Q: What does r²SCAN on r²SCAN+rVV10 geometries give for an isolated slab with 6 metal-atom layers built from bulk ferroelectric Pca21 HfO2 in the (100) orientation (polar axis c, 1×2 cell, bare, doped with 1 N for O and 1 F for O per 51 Å² cell, dopants in the outermost cation layer) (remark: the same calculation in r2SCAN+rVV10 missed its lab check; the doped film is only metastable with the dopants in the middle)?
A: The segregation energy relative to dopants at the film center (negative when segregation is favored) is -0.901 eV per N.

Q: What does LDA on r²SCAN+rVV10 geometries give for an antipolar o-Hf0.5Zr0.5O2 (001) film (Pbca, freestanding, 6 cation layers thick) (indexed on a 10.0 × 5.2 × 5.1 Å cell, Hf and Zr in alternate planes, bare, doped with 2 N for O and 1 O vacancy per 53 Å² cell, dopants in the outermost cation layer) (remark: the same calculation in r2SCAN+rVV10 missed its lab check; includes a lasting rearrangement of the host; the doped film is only metastable with the dopants in the middle; includes a lasting rearrangement of the host with the dopants in the middle; includes a rearrangement of a face with the dopants in the middle)?
A: The segregation energy relative to dopants at the film center (negative when segregation is favored) is -0.586 eV per N.

Task: estimate the LDA on r²SCAN+rVV10 geometries result for an isolated slab with 6 metal-atom layers built from bulk ferroelectric Pca21 ZrO2 in the (100) orientation (polar axis c, 1×2 cell, bare, doped with 1 N for O and 1 F for O per 51 Å² cell, dopants in the outermost cation layer) (remark: the same calculation in r2SCAN+rVV10 missed its lab check; the doped film is only metastable with the dopants in the middle).
Answer: segregation energy relative to dopants at the film center (negative when segregation is favored) -0.856 eV per N